Simulation summary

MoSi2-type Al2Fe, V_Fe× defect, Fe-rich
functional: DFT (r2SCAN)
formation energy: 1.68 eV

scandium monocarbide (ScC) (Pnma)
functional: DFT (r2SCAN)
density: 3.81 g/cm³
energy above competing phases: 8 meV/atom
cohesive energy: 6.40 eV/atom
states at Fermi level: 0.27 per eV per atom
measured: ScC (Fm-3m): density = 3.59 g/cm³

Bi2O7Te2 (C2/m)
functional: a search for surface states (r²SCAN)
theoretical gap at the face: 2.93 eV

purple plague (AuAl2), (331) face
functional: DFT (r2SCAN)
work function: 4.48 eV

SeTeZn2 (R3m), (11-20) face
functional: band alignment in G0W0 (on r²SCAN's bands)
ionisation energy by G0W0 at the most stable face: 6.13 eV
electron affinity by G0W0: 4.25 eV

N4ScZr4 (C2/m)
functional: DFT (r2SCAN)
shear modulus: 123 GPa
Young's modulus: 307 GPa

NbRh (P4/mmm)
functional: DFT (r2SCAN)
density: 10.40 g/cm³
energy above competing phases: 0 meV/atom
cohesive energy: 6.36 eV/atom
states at Fermi level: 0.79 per eV per atom

Cu3Si2Sr (P6/mmm)
functional: DFT (r2SCAN)
volume: 16.0 Å³ per atom

cubic vanadium carbide
functional: DFT (r2SCAN)
shear modulus: 229 GPa
Young's modulus: 555 GPa
measured: shear modulus = 157 GPa (298 K), Young's modulus = 422 GPa

Cs2Sb2Se9Y2 (C2/m)
functional: r²SCAN+rVV10
magnetic moment: 0.00 μB per atom

Y3InN (Pm-3m)
functional: DFT (r2SCAN)
volume: 22.2 Å³ per atom

NdTe3 (Cmcm)
functional: DFT (r2SCAN)
remark: 4f moments left out
magnetic moment: 0.00 μB per atom